DFT results

formula	system	method	remark	result
Ru(0001) with O adatoms occupying 25% of the hcp hollow sites in a (2×2) array	reaction Ru(EtCp)2 → C14H17Ru* + H* (by C-H scission, on the surface's metal atoms; Ru(EtCp)2 = bis(ethylcyclopentadienyl)ruthenium), 1.01 nm² surface unit cell	rev-vdW-DF2//r²SCAN+rVV10	r2SCAN+rVV10 missed its lab check on barriers	ΔETS (vs. separated reactants) -0.81 eV
amorphous SiO2 with 4.1 OH per 100 Å² of surface	reaction O-[C6H15Si]* + Ru(EtCp)2 → O-Ru(EtCp)* + [C6H15Si]EtCp (Ru(EtCp)2 = bis(ethylcyclopentadienyl)ruthenium) at a full inhibitor layer of butyl(dimethylamino)dimethylsilane (bound by SiMe2(nBu)(NMe2) + H* → SiC6H15* + C2H7N; 2.1 per nm²), less one molecule per cell,, 1.45 nm² surface unit cell	r²SCAN+rVV10	not checked against measurements; a higher saddle may lie on the way; from a constrained structure, not a true saddle; one patch of a glass that a learned potential made; the slab has a lower form	ΔETS (vs. separated reactants) 3.06 eV; ΔE‡ (from the adsorbed state) 4.18 eV
amorphous Si3N4 with 4.3 NH2 and 4.3 NH per nm²	reaction Mo(CO)6 → MoC6O6(NH2)* (in which the surface's Si-N bond parts, with what it took from the surface in brackets) at a full inhibitor layer of butanal (bound by butanal → C4H8O*; 0.9 per nm²), 1.16 nm² cell	HSE06-D3(BJ)//r²SCAN+rVV10	not checked against measurements; from a constrained structure, not a true saddle; its edge-sharing tetrahedra may be unusually reactive; one patch of a glass that a learned potential made; the slab has a lower form	ΔETS (vs. separated reactants) 0.77 eV; ΔE‡ (from the adsorbed state) 1.47 eV; shift of the transition-state energy by the inhibitor, inhibited less uninhibited surface, each at its best site -0.10 eV
W(110) (clean surface)	reaction Ru(tmm)(CO)3 → Ru(tmm)(CO)2* + CO* (Ru(tmm)(CO)3 = tricarbonyl(trimethylenemethane)ruthenium), 1.13 nm² surface unit cell	optB88-vdW//r²SCAN+rVV10	r2SCAN+rVV10 missed its lab check on barriers	ΔETS (vs. separated reactants) -4.55 eV